Relaxed structures from a DFT study of an adlayer of NO on Ir(100)

They can include metastable forms and reference structures, such as a clean host or a free molecule. Learned potentials proposed many of the starting structures, and made any amorphous part.

A slab (Ir80NO), relaxed in rev-vdW-DF2 with the first 48 atoms held:
82
Lattice="10.9144 0 0 0 10.9144 0 0 0 25" pbc="T T F"
Ir 0 0 6
Ir 2.729 0 6
Ir 5.457 0 6
Ir 8.186 0 6
Ir 0 2.729 6
Ir 2.729 2.729 6
Ir 5.457 2.729 6
Ir 8.186 2.729 6
Ir 0 5.457 6
Ir 2.729 5.457 6
Ir 5.457 5.457 6
Ir 8.186 5.457 6
Ir 0 8.186 6
Ir 2.729 8.186 6
Ir 5.457 8.186 6
Ir 8.186 8.186 6
Ir 1.364 1.364 7.929
Ir 4.093 1.364 7.929
Ir 6.822 1.364 7.929
Ir 9.55 1.364 7.929
Ir 1.364 4.093 7.929
Ir 4.093 4.093 7.929
Ir 6.822 4.093 7.929
Ir 9.55 4.093 7.929
Ir 1.364 6.822 7.929
Ir 4.093 6.822 7.929
Ir 6.822 6.822 7.929
Ir 9.55 6.822 7.929
Ir 1.364 9.55 7.929
Ir 4.093 9.55 7.929
Ir 6.822 9.55 7.929
Ir 9.55 9.55 7.929
Ir 0 0 9.859
Ir 2.729 0 9.859
Ir 5.457 0 9.859
Ir 8.186 0 9.859
Ir 0 2.729 9.859
Ir 2.729 2.729 9.859
Ir 5.457 2.729 9.859
Ir 8.186 2.729 9.859
Ir 0 5.457 9.859
Ir 2.729 5.457 9.859
Ir 5.457 5.457 9.859
Ir 8.186 5.457 9.859
Ir 0 8.186 9.859
Ir 2.729 8.186 9.859
Ir 5.457 8.186 9.859
Ir 8.186 8.186 9.859
Ir 1.367 1.365 11.82
Ir 4.09 1.365 11.82
Ir 6.82 1.365 11.816
Ir 9.552 1.365 11.816
Ir 1.371 4.098 11.825
Ir 4.086 4.098 11.826
Ir 6.819 4.088 11.809
Ir 9.553 4.088 11.809
Ir 1.358 6.822 11.829
Ir 4.099 6.822 11.829
Ir 6.823 6.822 11.811
Ir 9.549 6.822 11.811
Ir 1.371 9.547 11.827
Ir 4.087 9.548 11.827
Ir 6.819 9.556 11.809
Ir 9.553 9.556 11.809
Ir 2.729 0.004 13.646
Ir 5.46 0 13.638
Ir 10.911 0 13.638
Ir 2.728 2.726 13.646
Ir 5.46 2.727 13.638
Ir 8.186 2.73 13.634
Ir 10.912 2.726 13.638
Ir 5.485 5.448 13.637
Ir 10.887 5.448 13.636
Ir 8.186 5.455 13.633
Ir 5.486 8.193 13.636
Ir 8.186 8.186 13.633
Ir 10.885 8.192 13.637
Ir 8.186 10.911 13.634
Ir 2.728 8.214 13.747
Ir 2.729 5.425 13.751
N 2.73 6.819 15.158
O 2.731 6.823 16.35

A slab (Ir80NO), relaxed in rev-vdW-DF2 with the first 48 atoms held:
82
Lattice="10.9144 0 0 0 10.9144 0 0 0 25" pbc="T T F"
Ir 0 0 6
Ir 2.729 0 6
Ir 5.457 0 6
Ir 8.186 0 6
Ir 0 2.729 6
Ir 2.729 2.729 6
Ir 5.457 2.729 6
Ir 8.186 2.729 6
Ir 0 5.457 6
Ir 2.729 5.457 6
Ir 5.457 5.457 6
Ir 8.186 5.457 6
Ir 0 8.186 6
Ir 2.729 8.186 6
Ir 5.457 8.186 6
Ir 8.186 8.186 6
Ir 1.364 1.364 7.929
Ir 4.093 1.364 7.929
Ir 6.822 1.364 7.929
Ir 9.55 1.364 7.929
Ir 1.364 4.093 7.929
Ir 4.093 4.093 7.929
Ir 6.822 4.093 7.929
Ir 9.55 4.093 7.929
Ir 1.364 6.822 7.929
Ir 4.093 6.822 7.929
Ir 6.822 6.822 7.929
Ir 9.55 6.822 7.929
Ir 1.364 9.55 7.929
Ir 4.093 9.55 7.929
Ir 6.822 9.55 7.929
Ir 9.55 9.55 7.929
Ir 0 0 9.859
Ir 2.729 0 9.859
Ir 5.457 0 9.859
Ir 8.186 0 9.859
Ir 0 2.729 9.859
Ir 2.729 2.729 9.859
Ir 5.457 2.729 9.859
Ir 8.186 2.729 9.859
Ir 0 5.457 9.859
Ir 2.729 5.457 9.859
Ir 5.457 5.457 9.859
Ir 8.186 5.457 9.859
Ir 0 8.186 9.859
Ir 2.729 8.186 9.859
Ir 5.457 8.186 9.859
Ir 8.186 8.186 9.859
Ir 1.368 1.369 11.814
Ir 4.093 1.361 11.821
Ir 6.817 1.369 11.814
Ir 9.55 1.367 11.817
Ir 1.363 4.086 11.809
Ir 4.093 4.096 11.821
Ir 6.823 4.086 11.809
Ir 9.55 4.087 11.82
Ir 1.377 6.809 11.829
Ir 4.093 6.829 11.823
Ir 6.809 6.809 11.829
Ir 9.55 6.822 11.811
Ir 1.36 9.551 11.805
Ir 4.093 9.56 11.813
Ir 6.826 9.551 11.805
Ir 9.55 9.552 11.814
Ir 0.007 2.726 13.634
Ir 8.179 2.726 13.634
Ir 8.198 5.46 13.634
Ir 10.902 5.46 13.634
Ir 2.725 8.206 13.635
Ir 5.461 8.206 13.635
Ir 8.187 8.192 13.635
Ir 10.913 8.192 13.635
Ir 0.002 10.912 13.636
Ir 2.726 10.912 13.638
Ir 5.46 10.912 13.638
Ir 8.184 10.911 13.635
Ir 2.664 5.498 13.693
Ir 5.521 5.498 13.693
Ir 2.671 2.733 13.756
Ir 5.514 2.733 13.755
N 4.093 3.382 14.954
O 4.092 4.763 15.139

A slab (Ir80NO), relaxed in rev-vdW-DF2 with the first 48 atoms held:
82
Lattice="10.9144 0 0 0 10.9144 0 0 0 25" pbc="T T F"
Ir 0 0 6
Ir 2.729 0 6
Ir 5.457 0 6
Ir 8.186 0 6
Ir 0 2.729 6
Ir 2.729 2.729 6
Ir 5.457 2.729 6
Ir 8.186 2.729 6
Ir 0 5.457 6
Ir 2.729 5.457 6
Ir 5.457 5.457 6
Ir 8.186 5.457 6
Ir 0 8.186 6
Ir 2.729 8.186 6
Ir 5.457 8.186 6
Ir 8.186 8.186 6
Ir 1.364 1.364 7.929
Ir 4.093 1.364 7.929
Ir 6.822 1.364 7.929
Ir 9.55 1.364 7.929
Ir 1.364 4.093 7.929
Ir 4.093 4.093 7.929
Ir 6.822 4.093 7.929
Ir 9.55 4.093 7.929
Ir 1.364 6.822 7.929
Ir 4.093 6.822 7.929
Ir 6.822 6.822 7.929
Ir 9.55 6.822 7.929
Ir 1.364 9.55 7.929
Ir 4.093 9.55 7.929
Ir 6.822 9.55 7.929
Ir 9.55 9.55 7.929
Ir 0 0 9.859
Ir 2.729 0 9.859
Ir 5.457 0 9.859
Ir 8.186 0 9.859
Ir 0 2.729 9.859
Ir 2.729 2.729 9.859
Ir 5.457 2.729 9.859
Ir 8.186 2.729 9.859
Ir 0 5.457 9.859
Ir 2.729 5.457 9.859
Ir 5.457 5.457 9.859
Ir 8.186 5.457 9.859
Ir 0 8.186 9.859
Ir 2.729 8.186 9.859
Ir 5.457 8.186 9.859
Ir 8.186 8.186 9.859
Ir 1.367 1.371 11.81
Ir 4.095 1.362 11.812
Ir 6.819 1.362 11.812
Ir 9.548 1.371 11.81
Ir 1.35 4.107 11.844
Ir 4.087 4.09 11.81
Ir 6.828 4.09 11.81
Ir 9.564 4.107 11.844
Ir 1.35 6.808 11.843
Ir 4.087 6.824 11.81
Ir 6.828 6.824 11.81
Ir 9.564 6.808 11.843
Ir 1.367 9.544 11.81
Ir 9.548 9.544 11.81
Ir 4.095 9.553 11.812
Ir 6.819 9.553 11.812
Ir 0 0 13.627
Ir 2.726 0 13.634
Ir 5.457 0 13.634
Ir 8.189 0 13.634
Ir 0 2.684 13.638
Ir 2.734 2.723 13.637
Ir 5.457 2.732 13.634
Ir 8.18 2.723 13.637
Ir 2.773 5.457 13.638
Ir 5.457 5.457 13.627
Ir 8.141 5.457 13.638
Ir 0 8.23 13.638
Ir 2.734 8.191 13.637
Ir 5.457 8.183 13.634
Ir 8.18 8.191 13.637
Ir 0 5.456 13.911
N -0.001 5.455 15.673
O -0.001 5.45 16.835

A slab (Ir80N4O4), relaxed in rev-vdW-DF2 with the first 48 atoms held:
88
Lattice="10.9144 0 0 0 10.9144 0 0 0 25" pbc="T T F"
Ir 0 0 6
Ir 2.729 0 6
Ir 5.457 0 6
Ir 8.186 0 6
Ir 0 2.729 6
Ir 2.729 2.729 6
Ir 5.457 2.729 6
Ir 8.186 2.729 6
Ir 0 5.457 6
Ir 2.729 5.457 6
Ir 5.457 5.457 6
Ir 8.186 5.457 6
Ir 0 8.186 6
Ir 2.729 8.186 6
Ir 5.457 8.186 6
Ir 8.186 8.186 6
Ir 1.364 1.364 7.929
Ir 4.093 1.364 7.929
Ir 6.822 1.364 7.929
Ir 9.55 1.364 7.929
Ir 1.364 4.093 7.929
Ir 4.093 4.093 7.929
Ir 6.822 4.093 7.929
Ir 9.55 4.093 7.929
Ir 1.364 6.822 7.929
Ir 4.093 6.822 7.929
Ir 6.822 6.822 7.929
Ir 9.55 6.822 7.929
Ir 1.364 9.55 7.929
Ir 4.093 9.55 7.929
Ir 6.822 9.55 7.929
Ir 9.55 9.55 7.929
Ir 0 0 9.859
Ir 2.729 0 9.859
Ir 5.457 0 9.859
Ir 8.186 0 9.859
Ir 0 2.729 9.859
Ir 2.729 2.729 9.859
Ir 5.457 2.729 9.859
Ir 8.186 2.729 9.859
Ir 0 5.457 9.859
Ir 2.729 5.457 9.859
Ir 5.457 5.457 9.859
Ir 8.186 5.457 9.859
Ir 0 8.186 9.859
Ir 2.729 8.186 9.859
Ir 5.457 8.186 9.859
Ir 8.186 8.186 9.859
Ir 1.369 1.364 11.82
Ir 4.087 1.364 11.82
Ir 6.827 1.364 11.82
Ir 9.545 1.364 11.82
Ir 1.364 4.093 11.805
Ir 4.093 4.093 11.805
Ir 6.821 4.093 11.805
Ir 9.55 4.093 11.805
Ir 1.359 6.822 11.82
Ir 4.098 6.822 11.82
Ir 6.816 6.822 11.82
Ir 9.555 6.822 11.82
Ir 1.364 9.55 11.805
Ir 4.093 9.55 11.805
Ir 6.822 9.55 11.805
Ir 9.55 9.55 11.805
Ir 2.728 2.747 13.627
Ir 8.185 2.747 13.627
Ir 0 5.439 13.627
Ir 5.457 5.439 13.627
Ir 0 8.204 13.627
Ir 5.457 8.204 13.627
Ir 2.728 10.896 13.627
Ir 8.185 10.896 13.627
Ir 0 2.759 13.735
Ir 5.457 2.759 13.735
Ir 2.729 5.428 13.735
Ir 8.186 5.427 13.735
Ir 2.729 8.216 13.735
Ir 8.186 8.216 13.735
Ir 0 10.885 13.735
Ir 5.457 10.885 13.735
N 5.45 1.364 15.145
N 10.908 1.365 15.145
N 2.724 6.822 15.145
N 8.18 6.822 15.145
O 5.443 1.364 16.337
O 10.9 1.364 16.337
O 2.716 6.822 16.337
O 8.172 6.822 16.336

A slab (Ir80N4O4), relaxed in rev-vdW-DF2 with the first 48 atoms held:
88
Lattice="10.9144 0 0 0 10.9144 0 0 0 25" pbc="T T F"
Ir 0 0 6
Ir 2.729 0 6
Ir 5.457 0 6
Ir 8.186 0 6
Ir 0 2.729 6
Ir 2.729 2.729 6
Ir 5.457 2.729 6
Ir 8.186 2.729 6
Ir 0 5.457 6
Ir 2.729 5.457 6
Ir 5.457 5.457 6
Ir 8.186 5.457 6
Ir 0 8.186 6
Ir 2.729 8.186 6
Ir 5.457 8.186 6
Ir 8.186 8.186 6
Ir 1.364 1.364 7.929
Ir 4.093 1.364 7.929
Ir 6.822 1.364 7.929
Ir 9.55 1.364 7.929
Ir 1.364 4.093 7.929
Ir 4.093 4.093 7.929
Ir 6.822 4.093 7.929
Ir 9.55 4.093 7.929
Ir 1.364 6.822 7.929
Ir 4.093 6.822 7.929
Ir 6.822 6.822 7.929
Ir 9.55 6.822 7.929
Ir 1.364 9.55 7.929
Ir 4.093 9.55 7.929
Ir 6.822 9.55 7.929
Ir 9.55 9.55 7.929
Ir 0 0 9.859
Ir 2.729 0 9.859
Ir 5.457 0 9.859
Ir 8.186 0 9.859
Ir 0 2.729 9.859
Ir 2.729 2.729 9.859
Ir 5.457 2.729 9.859
Ir 8.186 2.729 9.859
Ir 0 5.457 9.859
Ir 2.729 5.457 9.859
Ir 5.457 5.457 9.859
Ir 8.186 5.457 9.859
Ir 0 8.186 9.859
Ir 2.729 8.186 9.859
Ir 5.457 8.186 9.859
Ir 8.186 8.186 9.859
Ir 1.368 1.369 11.813
Ir 4.081 1.368 11.827
Ir 6.829 1.359 11.816
Ir 9.554 1.36 11.796
Ir 1.368 4.1 11.814
Ir 4.096 4.09 11.821
Ir 6.822 4.089 11.807
Ir 9.542 4.098 11.798
Ir 1.373 6.816 11.824
Ir 4.088 6.816 11.83
Ir 6.813 6.825 11.812
Ir 9.556 6.825 11.806
Ir 1.372 9.546 11.804
Ir 9.546 9.545 11.8
Ir 4.094 9.556 11.812
Ir 6.819 9.555 11.81
Ir 8.212 2.736 13.626
Ir 10.887 2.724 13.622
Ir 5.471 5.447 13.627
Ir 10.898 5.449 13.618
Ir 5.46 8.202 13.627
Ir 10.911 8.203 13.619
Ir 2.703 10.906 13.641
Ir 8.217 10.909 13.629
Ir 10.913 10.913 13.624
Ir 2.701 2.708 13.723
Ir 5.487 2.751 13.731
Ir 8.186 5.429 13.731
Ir 2.729 8.218 13.731
Ir 8.185 8.215 13.732
Ir 5.46 10.883 13.743
Ir 2.727 5.458 13.903
N 5.486 1.357 15.147
N 8.184 6.822 15.142
N 2.706 3.962 15.233
N 2.73 6.956 15.232
O 5.471 1.373 16.34
O 8.186 6.821 16.334
O 2.714 3.907 16.422
O 2.727 7.004 16.421

A slab (Ir80N4O4), relaxed in rev-vdW-DF2 with the first 48 atoms held:
88
Lattice="10.9144 0 0 0 10.9144 0 0 0 25" pbc="T T F"
Ir 0 0 6
Ir 2.729 0 6
Ir 5.457 0 6
Ir 8.186 0 6
Ir 0 2.729 6
Ir 2.729 2.729 6
Ir 5.457 2.729 6
Ir 8.186 2.729 6
Ir 0 5.457 6
Ir 2.729 5.457 6
Ir 5.457 5.457 6
Ir 8.186 5.457 6
Ir 0 8.186 6
Ir 2.729 8.186 6
Ir 5.457 8.186 6
Ir 8.186 8.186 6
Ir 1.364 1.364 7.929
Ir 4.093 1.364 7.929
Ir 6.822 1.364 7.929
Ir 9.55 1.364 7.929
Ir 1.364 4.093 7.929
Ir 4.093 4.093 7.929
Ir 6.822 4.093 7.929
Ir 9.55 4.093 7.929
Ir 1.364 6.822 7.929
Ir 4.093 6.822 7.929
Ir 6.822 6.822 7.929
Ir 9.55 6.822 7.929
Ir 1.364 9.55 7.929
Ir 4.093 9.55 7.929
Ir 6.822 9.55 7.929
Ir 9.55 9.55 7.929
Ir 0 0 9.859
Ir 2.729 0 9.859
Ir 5.457 0 9.859
Ir 8.186 0 9.859
Ir 0 2.729 9.859
Ir 2.729 2.729 9.859
Ir 5.457 2.729 9.859
Ir 8.186 2.729 9.859
Ir 0 5.457 9.859
Ir 2.729 5.457 9.859
Ir 5.457 5.457 9.859
Ir 8.186 5.457 9.859
Ir 0 8.186 9.859
Ir 2.729 8.186 9.859
Ir 5.457 8.186 9.859
Ir 8.186 8.186 9.859
Ir 1.371 1.359 11.816
Ir 4.094 1.358 11.796
Ir 6.825 1.369 11.809
Ir 9.541 1.37 11.824
Ir 1.362 4.099 11.822
Ir 4.079 4.097 11.797
Ir 6.815 4.088 11.796
Ir 9.567 4.088 11.82
Ir 1.363 6.826 11.815
Ir 4.103 6.827 11.81
Ir 6.828 6.818 11.807
Ir 9.538 6.816 11.824
Ir 1.358 9.544 11.826
Ir 4.083 9.545 11.799
Ir 6.826 9.555 11.788
Ir 9.561 9.555 11.818
Ir 2.755 2.731 13.63
Ir 5.43 2.721 13.62
Ir 5.457 5.452 13.615
Ir 5.485 8.2 13.619
Ir 8.158 8.197 13.628
Ir 2.76 10.913 13.632
Ir 5.457 10.912 13.621
Ir 8.159 10.906 13.632
Ir 0.023 2.747 13.735
Ir 8.155 2.703 13.735
Ir 2.754 5.426 13.735
Ir 10.912 5.431 13.737
Ir 8.154 5.476 13.73
Ir 2.759 8.221 13.738
Ir 0 10.888 13.746
Ir 10.887 8.225 13.75
N 8.126 4.089 15.148
N 2.83 6.823 15.138
N 10.825 6.825 15.145
N 0.025 1.36 15.158
O 0.012 1.375 16.35
O 8.145 4.094 16.34
O 2.877 6.821 16.33
O 10.755 6.807 16.337

A slab (Ir80N4O4), relaxed in rev-vdW-DF2 with the first 48 atoms held:
88
Lattice="10.9144 0 0 0 10.9144 0 0 0 25" pbc="T T F"
Ir 0 0 6
Ir 2.729 0 6
Ir 5.457 0 6
Ir 8.186 0 6
Ir 0 2.729 6
Ir 2.729 2.729 6
Ir 5.457 2.729 6
Ir 8.186 2.729 6
Ir 0 5.457 6
Ir 2.729 5.457 6
Ir 5.457 5.457 6
Ir 8.186 5.457 6
Ir 0 8.186 6
Ir 2.729 8.186 6
Ir 5.457 8.186 6
Ir 8.186 8.186 6
Ir 1.364 1.364 7.929
Ir 4.093 1.364 7.929
Ir 6.822 1.364 7.929
Ir 9.55 1.364 7.929
Ir 1.364 4.093 7.929
Ir 4.093 4.093 7.929
Ir 6.822 4.093 7.929
Ir 9.55 4.093 7.929
Ir 1.364 6.822 7.929
Ir 4.093 6.822 7.929
Ir 6.822 6.822 7.929
Ir 9.55 6.822 7.929
Ir 1.364 9.55 7.929
Ir 4.093 9.55 7.929
Ir 6.822 9.55 7.929
Ir 9.55 9.55 7.929
Ir 0 0 9.859
Ir 2.729 0 9.859
Ir 5.457 0 9.859
Ir 8.186 0 9.859
Ir 0 2.729 9.859
Ir 2.729 2.729 9.859
Ir 5.457 2.729 9.859
Ir 8.186 2.729 9.859
Ir 0 5.457 9.859
Ir 2.729 5.457 9.859
Ir 5.457 5.457 9.859
Ir 8.186 5.457 9.859
Ir 0 8.186 9.859
Ir 2.729 8.186 9.859
Ir 5.457 8.186 9.859
Ir 8.186 8.186 9.859
Ir 1.355 1.365 11.808
Ir 4.105 1.354 11.815
Ir 6.825 1.363 11.812
Ir 9.541 1.374 11.806
Ir 1.368 4.095 11.812
Ir 4.084 4.083 11.806
Ir 6.812 4.093 11.808
Ir 9.562 4.103 11.815
Ir 1.374 6.822 11.809
Ir 4.101 6.831 11.806
Ir 6.818 6.82 11.812
Ir 9.538 6.811 11.815
Ir 6.831 9.55 11.809
Ir 9.559 9.541 11.806
Ir 1.361 9.552 11.812
Ir 4.081 9.56 11.814
Ir 8.21 0.005 13.628
Ir 5.454 2.73 13.626
Ir 10.911 2.727 13.626
Ir 2.753 5.452 13.628
Ir 5.433 5.462 13.627
Ir 2.732 8.185 13.626
Ir 8.189 8.187 13.626
Ir 10.89 10.91 13.627
Ir 5.486 0.021 13.729
Ir 8.184 2.699 13.736
Ir 2.727 2.759 13.736
Ir 0.029 5.436 13.729
Ir 8.157 5.478 13.729
Ir 0.002 8.216 13.736
Ir 5.459 8.155 13.736
Ir 2.7 10.893 13.729
N 2.697 1.37 15.146
N 8.155 4.087 15.146
N 0.024 6.827 15.146
N 5.481 9.545 15.146
O 2.704 1.358 16.337
O 8.163 4.099 16.337
O 0.008 6.816 16.337
O 5.464 9.556 16.337

A slab (Ir80N6O6), relaxed in rev-vdW-DF2 with the first 48 atoms held:
92
Lattice="10.9144 0 0 0 10.9144 0 0 0 25" pbc="T T F"
Ir 0 0 6
Ir 2.729 0 6
Ir 5.457 0 6
Ir 8.186 0 6
Ir 0 2.729 6
Ir 2.729 2.729 6
Ir 5.457 2.729 6
Ir 8.186 2.729 6
Ir 0 5.457 6
Ir 2.729 5.457 6
Ir 5.457 5.457 6
Ir 8.186 5.457 6
Ir 0 8.186 6
Ir 2.729 8.186 6
Ir 5.457 8.186 6
Ir 8.186 8.186 6
Ir 1.364 1.364 7.929
Ir 4.093 1.364 7.929
Ir 6.822 1.364 7.929
Ir 9.55 1.364 7.929
Ir 1.364 4.093 7.929
Ir 4.093 4.093 7.929
Ir 6.822 4.093 7.929
Ir 9.55 4.093 7.929
Ir 1.364 6.822 7.929
Ir 4.093 6.822 7.929
Ir 6.822 6.822 7.929
Ir 9.55 6.822 7.929
Ir 1.364 9.55 7.929
Ir 4.093 9.55 7.929
Ir 6.822 9.55 7.929
Ir 9.55 9.55 7.929
Ir 0 0 9.859
Ir 2.729 0 9.859
Ir 5.457 0 9.859
Ir 8.186 0 9.859
Ir 0 2.729 9.859
Ir 2.729 2.729 9.859
Ir 5.457 2.729 9.859
Ir 8.186 2.729 9.859
Ir 0 5.457 9.859
Ir 2.729 5.457 9.859
Ir 5.457 5.457 9.859
Ir 8.186 5.457 9.859
Ir 0 8.186 9.859
Ir 2.729 8.186 9.859
Ir 5.457 8.186 9.859
Ir 8.186 8.186 9.859
Ir 1.365 1.364 11.801
Ir 4.107 1.353 11.81
Ir 6.822 1.364 11.802
Ir 9.537 1.375 11.809
Ir 1.37 4.093 11.822
Ir 4.078 4.093 11.805
Ir 6.811 4.093 11.789
Ir 9.569 4.093 11.809
Ir 1.365 6.822 11.801
Ir 4.107 6.833 11.81
Ir 6.822 6.822 11.802
Ir 9.537 6.811 11.81
Ir 1.36 9.55 11.822
Ir 4.075 9.55 11.808
Ir 6.832 9.55 11.79
Ir 9.566 9.55 11.805
Ir 5.458 2.731 13.617
Ir 5.458 5.455 13.617
Ir 8.186 8.188 13.617
Ir 8.186 10.913 13.617
Ir 5.489 0.023 13.722
Ir 8.155 2.706 13.722
Ir 2.753 2.759 13.735
Ir 10.911 2.752 13.727
Ir 2.753 5.427 13.736
Ir 10.911 5.434 13.727
Ir 8.155 5.48 13.722
Ir 2.733 8.21 13.726
Ir 5.489 8.163 13.722
Ir 10.891 8.217 13.735
Ir 2.733 10.891 13.727
Ir 10.891 10.884 13.735
N 2.817 1.365 15.141
N 10.823 1.364 15.141
N 8.12 4.093 15.138
N 2.817 6.821 15.141
N 10.823 6.823 15.141
N 5.516 9.55 15.138
O 2.876 1.352 16.332
O 10.759 1.377 16.332
O 8.143 4.093 16.329
O 2.877 6.835 16.332
O 10.76 6.81 16.332
O 5.484 9.55 16.329

A slab (Ir80N6O6), relaxed in rev-vdW-DF2 with the first 48 atoms held:
92
Lattice="10.9144 0 0 0 10.9144 0 0 0 25" pbc="T T F"
Ir 0 0 6
Ir 2.729 0 6
Ir 5.457 0 6
Ir 8.186 0 6
Ir 0 2.729 6
Ir 2.729 2.729 6
Ir 5.457 2.729 6
Ir 8.186 2.729 6
Ir 0 5.457 6
Ir 2.729 5.457 6
Ir 5.457 5.457 6
Ir 8.186 5.457 6
Ir 0 8.186 6
Ir 2.729 8.186 6
Ir 5.457 8.186 6
Ir 8.186 8.186 6
Ir 1.364 1.364 7.929
Ir 4.093 1.364 7.929
Ir 6.822 1.364 7.929
Ir 9.55 1.364 7.929
Ir 1.364 4.093 7.929
Ir 4.093 4.093 7.929
Ir 6.822 4.093 7.929
Ir 9.55 4.093 7.929
Ir 1.364 6.822 7.929
Ir 4.093 6.822 7.929
Ir 6.822 6.822 7.929
Ir 9.55 6.822 7.929
Ir 1.364 9.55 7.929
Ir 4.093 9.55 7.929
Ir 6.822 9.55 7.929
Ir 9.55 9.55 7.929
Ir 0 0 9.859
Ir 2.729 0 9.859
Ir 5.457 0 9.859
Ir 8.186 0 9.859
Ir 0 2.729 9.859
Ir 2.729 2.729 9.859
Ir 5.457 2.729 9.859
Ir 8.186 2.729 9.859
Ir 0 5.457 9.859
Ir 2.729 5.457 9.859
Ir 5.457 5.457 9.859
Ir 8.186 5.457 9.859
Ir 0 8.186 9.859
Ir 2.729 8.186 9.859
Ir 5.457 8.186 9.859
Ir 8.186 8.186 9.859
Ir 1.362 1.365 11.799
Ir 4.117 1.367 11.813
Ir 6.821 1.355 11.805
Ir 9.533 1.378 11.808
Ir 1.361 4.083 11.804
Ir 4.096 4.087 11.808
Ir 6.83 4.112 11.795
Ir 9.54 4.087 11.816
Ir 1.381 6.832 11.82
Ir 4.077 6.842 11.826
Ir 6.808 6.824 11.8
Ir 9.575 6.812 11.794
Ir 1.373 9.548 11.828
Ir 4.061 9.544 11.814
Ir 6.831 9.536 11.792
Ir 9.565 9.549 11.793
Ir 2.73 5.413 13.626
Ir 0.024 5.45 13.625
Ir 5.44 5.476 13.626
Ir 10.895 8.189 13.618
Ir 8.19 10.887 13.611
Ir 2.727 0.032 13.698
Ir 5.469 2.742 13.71
Ir 8.176 2.731 13.719
Ir 2.746 2.77 13.738
Ir 10.891 2.765 13.729
Ir 8.195 5.462 13.714
Ir 5.477 8.157 13.719
Ir 8.21 8.209 13.713
Ir 5.476 10.905 13.707
Ir 10.892 10.886 13.722
Ir 2.687 8.153 13.889
N 2.819 1.387 15.144
N 10.808 1.355 15.13
N 8.228 6.831 15.139
N 5.517 9.546 15.132
N 6.827 2.736 15.163
N 2.637 8.178 15.655
O 2.889 1.344 16.334
O 10.758 1.356 16.323
O 8.22 6.837 16.332
O 5.505 9.549 16.327
O 6.82 2.723 16.354
O 2.59 8.17 16.814

A slab (Ir80N6O6), relaxed in rev-vdW-DF2 with the first 48 atoms held:
92
Lattice="10.9144 0 0 0 10.9144 0 0 0 25" pbc="T T F"
Ir 0 0 6
Ir 2.729 0 6
Ir 5.457 0 6
Ir 8.186 0 6
Ir 0 2.729 6
Ir 2.729 2.729 6
Ir 5.457 2.729 6
Ir 8.186 2.729 6
Ir 0 5.457 6
Ir 2.729 5.457 6
Ir 5.457 5.457 6
Ir 8.186 5.457 6
Ir 0 8.186 6
Ir 2.729 8.186 6
Ir 5.457 8.186 6
Ir 8.186 8.186 6
Ir 1.364 1.364 7.929
Ir 4.093 1.364 7.929
Ir 6.822 1.364 7.929
Ir 9.55 1.364 7.929
Ir 1.364 4.093 7.929
Ir 4.093 4.093 7.929
Ir 6.822 4.093 7.929
Ir 9.55 4.093 7.929
Ir 1.364 6.822 7.929
Ir 4.093 6.822 7.929
Ir 6.822 6.822 7.929
Ir 9.55 6.822 7.929
Ir 1.364 9.55 7.929
Ir 4.093 9.55 7.929
Ir 6.822 9.55 7.929
Ir 9.55 9.55 7.929
Ir 0 0 9.859
Ir 2.729 0 9.859
Ir 5.457 0 9.859
Ir 8.186 0 9.859
Ir 0 2.729 9.859
Ir 2.729 2.729 9.859
Ir 5.457 2.729 9.859
Ir 8.186 2.729 9.859
Ir 0 5.457 9.859
Ir 2.729 5.457 9.859
Ir 5.457 5.457 9.859
Ir 8.186 5.457 9.859
Ir 0 8.186 9.859
Ir 2.729 8.186 9.859
Ir 5.457 8.186 9.859
Ir 8.186 8.186 9.859
Ir 1.366 1.364 11.801
Ir 4.111 1.364 11.821
Ir 6.815 1.364 11.812
Ir 9.537 1.364 11.804
Ir 1.366 4.083 11.811
Ir 4.078 4.093 11.81
Ir 6.831 4.103 11.797
Ir 9.557 4.092 11.795
Ir 1.362 6.822 11.799
Ir 4.102 6.822 11.816
Ir 6.81 6.822 11.816
Ir 9.554 6.822 11.797
Ir 6.831 9.54 11.797
Ir 1.366 9.56 11.811
Ir 4.078 9.55 11.81
Ir 9.556 9.551 11.795
Ir 8.183 2.735 13.615
Ir 10.913 5.446 13.616
Ir 10.913 8.197 13.616
Ir 8.183 10.908 13.615
Ir 5.486 0.023 13.73
Ir 5.486 2.706 13.73
Ir 2.726 2.756 13.73
Ir 10.888 2.761 13.724
Ir 2.705 5.435 13.728
Ir 8.215 5.432 13.724
Ir 5.457 5.475 13.724
Ir 2.705 8.208 13.728
Ir 5.457 8.168 13.725
Ir 8.215 8.211 13.724
Ir 2.726 10.887 13.73
Ir 10.888 10.882 13.724
N 2.785 1.364 15.138
N 10.797 1.364 15.129
N 5.487 4.093 15.146
N 2.658 6.822 15.146
N 8.242 6.821 15.136
N 5.486 9.55 15.146
O 2.853 1.364 16.329
O 10.742 1.364 16.32
O 5.473 4.102 16.338
O 2.659 6.822 16.338
O 8.217 6.821 16.328
O 5.47 9.541 16.338
